First-principles data

Ti$_{4}$IrAl (C2/m, monoclinic) by r²SCAN → real permittivity ε′ at 633 nm 2.4, absorptive part ε$_{2}$ of the complex permittivity for 633 nm light 29
Rh$_{6}$Pt (C2/m, monoclinic) by r²SCAN → plasma frequency ω$_{p}$ 8.07 eV, Fermi velocity v$_{F}$ (rms) 5.15 ×10⁵ m/s, ρ·λ 4.15 ×10⁻¹⁶ Ω m², lowest Drude plasma frequency 7.78 eV, largest principal value of ω$_{p}$ 8.22 eV, ρλ product along the best axis 4.01 ×10⁻¹⁶ Ω m²
BaGd$_{2}$PdO$_{5}$ (P4/mbm, tetragonal) by HSE06 → theoretical energy gap 3.95 eV
Ca$_{2}$Au$_{3}$Si (Pmm2, orthorhombic) by r²SCAN → shear modulus μ 29.5 GPa, modulus of elasticity 77.5 GPa, Poisson ratio (ν) 0.31, density 8.90 g/cm^3, inverse volume compressibility 59.4 GPa, universal anisotropy 0.80
Rh6IrPt (P4/mmm) by r²SCAN → formation energy per atom -0.03 eV per atom
Ag$_{2}$HgSiSe$_{4}$ (I$\bar{4}$2m, tetragonal) by r2SCAN+rVV10 → electron eff. mass (ab plane) 0.080 mₑ, electron m* (∥ c) 0.13 mₑ
Sr$_{2}$IrCuAl$_{4}$ (Amm2, orthorhombic) by r²SCAN → lightness in the CIE L*a*b* color space 74, a* (CIELAB colour) 9, CIELAB b* 5, chroma in the CIE L*a*b* colour space 10
LaYGeS (R3m, rhombohedral) by r2SCAN+rVV10 → minimum Y–Ge interatomic distance 2.90 Å, minimum Y–S interatomic distance 2.90 Å, minimum La–Ge interatomic distance 2.99 Å
SrTmSi$_{4}$N$_{7}$ (P6$_{3}$mc, hexagonal) by r2SCAN shifted to the HSE06 gap → refractive index n (λ → ∞) 2.11, optical dielectric constant 4.44, refractive index at a wavelength of 589 nm 2.15, Δn(λ → ∞) 0.010, birefringence (λ = 589 nm) 0.013, Abbe no. 36
Hf$_{2}$Co$_{2}$Ir (P4/mbm, tetragonal) by r²SCAN → ρλ along the worst axis 17.5 ×10⁻¹⁶ Ω m²
HfNb$_{2}$Mo$_{8}$ (C2/m, monoclinic) by r²SCAN → average partial charge on hafnium by Bader partitioning 1.14 e, average partial charge on niobium by Bader partitioning 0.52 e, average partial charge on molybdenum by Bader partitioning -0.27 e
SrTeO3 (R-3) by r2SCAN+rVV10 → electron density-of-states effective mass 6.7 mₑ, CB effective density of states at 300 K 4.3e+20 cm^-3, energy separation to the next conduction band 0.25 eV, hole effective mass 1.4 mₑ, DOS effective mass m*$_{DOS}$ (holes) 1.5 mₑ, valence-band effective DOS at 300 K 4.6e+19 cm^-3